Computed values

1. CsZnP (P63/mmc): PBEsol mh* (harmonic average over directions) 0.190 m_e, VRH shear modulus G 26.16 GPa, VRH-averaged elastic modulus E 63.99 GPa, elastic stiffness constant C11 99.62 GPa, elastic stiffness constant C12 28.91 GPa
2. stannite Cu2MnSnSe4: r2SCAN volume per atom 24 Å³/atom
3. Sn4GePb3 (Pmm2): PBEsol bulk modulus 38 GPa
4. TiAg3Te4 (P-43m): MACE-MPA-0 (machine-learned potential) bulk modulus 10 GPa